First-principles data

RuIrAu2 (I-4m2) by hybrid DFT (HSE06) → calculated bandgap 0.00 eV
Ca2ZnWO6 (I4/m) by DFT (r2SCAN) (remark: doubtful) → ne − no 0.015
MgZr2Rh (P4mm) by PBEsol+DMFT → largest lasting magnetic moment of any d shell in the paramagnetic regime 0.028 Bohr magnetons, instantaneous d-shell moment (maximum over sites) 1.132 Bohr magnetons, quasiparticle mass enhancement 1.017
Ta2AgPdAl2 (C2/m), lattice fixed to that of Ta2CuPdAl2 by DFT (PBEsol) → lowest ω_opt(Γ) (< 0 if imaginary) 71.06 1/cm
ZrAg5 (P-62m) by DFT (PBEsol) → average DOS within approximately ±0.2 eV of the Fermi level 0.623 states/eV per atom, VRH shear modulus G 40.17 GPa, Young's modulus E in the Hill approximation 108.7 GPa, c11 202.3 GPa, c12 108.7 GPa, c13 73.62 GPa
Na2TiTeO6 (R3), -1.6% biaxial strain in the (0001) plane by MACE-MPA-0 (machine-learned potential) → mean atomic volume 12.6 Å3/atom
Ba2ScO3 (Immm) by MACE-MPA-0 (machine-learned potential) (remark: without LO-TO splitting) → maximum zone-center phonon frequency (no LO-TO splitting) 387 1/cm
Pt3Al (Pm-3m), uniaxially strained by -2.25% along [111] by DFT (LDA) → lowest ω_opt(Γ) (< 0 if imaginary) 98.00 1/cm
Ba4N2FBr (R-3m) by DFT (r2SCAN) → mean atomic volume 26.0 Å3/atom
LiInS2 (P-4m2) by r²SCAN+SOC → hole effective mass (harmonic mean over directions) 0.693 m_0
Ca2AgSb (Fm-3m) by PET-MAD-S 1.6 (machine-learned potential) → polycrystalline P-wave velocity 3.817 km/s, polycrystalline transverse sound velocity 2.148 km/s, Debye temperature from elastic constants 237.7 K
Mg3NbN3 (Cmcm) by PET-OMat-S (machine-learned potential) → mean atomic volume 13.3 Å3/atom
MoW3S4Se4 (P1) by rVV10 → mean atomic volume 20.0 Å3/atom
TiMo2Al (Ama2) by EAM (force field) (remark: without LO-TO splitting) → maximum zone-center phonon frequency (no LO-TO splitting) 374 1/cm
MgCd3Te2S2 (Fmm2) by DFT (PBEsol) (remark: doubtful) → static dielectric constant ε0 10.3
LaAg2ZnIn (Cmcm) by DFT (r2SCAN) → formation enthalpy -0.32 eV per atom
BaMoN2 (P4/nmm) by hybrid DFT (HSE06) → calculated bandgap 0.00 eV
Sr2PI (P-3m1) by PET-OMat-S (machine-learned potential) → VRH shear modulus G 12.23 GPa, Young's modulus E in the Hill approximation 31.74 GPa, c11 52.70 GPa, c12 17.77 GPa, c13 8.68 GPa, c33 59.26 GPa
V2NiPd5 (I4/mmm) by WC → average DOS within approximately ±0.2 eV of the Fermi level 1.200 states/eV per atom, spin polarization around the Fermi energy 91.85 %, maximum site-projected spin moment 1.322 Bohr magnetons
wurtzite GeC (P63mc) by DFT (LDA) (remark: doubtful: it includes the strain energy of another functional's geometry) → ΔE_mix vs. P63/mmc Ge and P63/mmc C 361.6 meV atom⁻¹
1T-VS2, uniaxially strained by +1.2% along [11-20] by DFT (LDA) (remark: doubtful) → strain energy per atom 1.374 meV atom⁻¹, σ (uniaxial, tension positive) 2.320 GPa
LuBrI2 (P21/m) by r²SCAN+D3(BJ) → formation enthalpy -1.90 eV per atom
Na3H2F (P-3m1) by WC (remark: doubtful) → hole effective mass (harmonic mean over directions) 2.152 m_0
HfRhP (P-62m) by PBEsol+DMFT → largest lasting magnetic moment of any d shell in the paramagnetic regime 0.069 Bohr magnetons, instantaneous d-shell moment (maximum over sites) 1.195 Bohr magnetons, quasiparticle mass enhancement 1.066